Compound & Symmetry & Method & Result \\
\hline
tetragonal PdV2O6 & P4_2/mnm, no. 136 & r2SCAN+U+rVV10 & net magnetic moment 0.0 μB per atom \\
Ba17MnCr12S36 & P1 & hybrid DFT (HSE06) & formation energy -1.7 eV per atom \\